compound, case, functional, "log10 of the backward rate constant in s⁻¹ (300 °C, per site at unit coverages)", log10 of the reaction probability per collision from the gas (300 °C)
dissociation of adsorbed Si₃H₈ into adsorbed SiH₃SiH₂SiH₂ and H on Co/Si-terminated CoSi(100) at a preadsorbed Si coverage of 13.7 nm⁻², surface cell area 1.17 nm², harmonic transition-state theory on RPBE//rev-vdW-DF2, -5.0, -14.7